Calculations on HfTiCl6 (P-31c) with r2SCAN+U+rVV10 yield a calculated bandgap of 1.5 eV.
Calculations on CaGeSi (P2/m) with HSE06 yield a calculated bandgap of 0.0 eV.
With r2SCAN+rVV10, we obtain for Sr4As2Te (Fd-3m) a calculated bandgap of 1.5 eV.
With HSE06, we obtain for antiperovskite Fe3RhN a calculated bandgap of 0.0 eV.
Calculations on Ba2ScRuO6 (Fm-3m) with HSE06 yield a calculated bandgap of 2.0 eV.
With HSE06, we obtain for C10H12CoNO7P (P-1) a calculated bandgap of 2.8 eV.
Calculations on Li4Tm3YS8 (R-3m) with HSE06 (remark: 4f levels left out) yield a calculated bandgap of 2.9 eV.
With r2SCAN, we obtain for Sr5Mg4Al (P4/mmm) a calculated bandgap of 0.0 eV.
Calculations on LaRuP2 (P21/m) with r2SCAN yield a calculated bandgap of 0.0 eV.
When GaAs0.25Sb0.75 (alloy, F-43m) is measured, the band gap is 0.68 eV (polycrystal, 300 K, optical). Calculations on Ga4Sb3As (P-43m) with GW (G0W0 from HSE06) yield a calculated bandgap of 0.7 eV.
With r2SCAN, we obtain for Y2AuGa7 (P4mm) a calculated bandgap of 0.0 eV.
Calculations on CmCH (C2/m) with HSE06 yield a calculated bandgap of 0.0 eV.
With HSE06, we obtain for Zn3Mn3O8 (C2/m) a calculated bandgap of 1.5 eV.
When Tl2CdGeSe4 (I-42m) is measured, the band gap is 1.71 eV (tetragonal). With HSE06, we obtain for Tl2CdGeSe4 (I-42m) a calculated bandgap of 1.1 eV.
With r2SCAN+rVV10, we obtain for VN3S2Cl2 (P-1) a calculated bandgap of 0.8 eV.
Calculations on Ag2ZnF6 (P21/c) with HSE06 yield a calculated bandgap of 2.8 eV.
In experiments on Y2S3 (monoclinic, P21/m), the band gap is 2.58 eV. With HSE06, we obtain for Y2S3 (R-3c) a calculated bandgap of 3.4 eV.
With HSE06, we obtain for Na2MgBr4 (Cmmm) a calculated bandgap of 5.5 eV.
Calculations on Rb2PoBr2Cl4 (I4/m) with HSE06 yield a calculated bandgap of 3.6 eV.
Calculations on RbLiBr2 (Cmcm) with GW (G0W0 from r2SCAN) yield a calculated bandgap of 7.3 eV.
Calculations on NaAgCuF6 (P4_2nm) with r2SCAN yield a calculated bandgap of 0.3 eV.
Calculations on C12H20N12Na2NiO18 (P-1) with HSE06 yield a calculated bandgap of 4.8 eV.
Calculations on Na3Sr2EuBiSb2 (Amm2) with r2SCAN+rVV10 yield a calculated bandgap of 0.3 eV.
With r2SCAN, we obtain for Sc7As2Te2 (Imm2) a calculated bandgap of 0.0 eV.